Simulation summary

Cd$_3$HgTe$_4$ (space group Pc) | PET-OMat-S (machine-learned potential) | energy per atom referenced to the I$\bar{4}$2m atomic arrangement: -0.425 meV atom⁻¹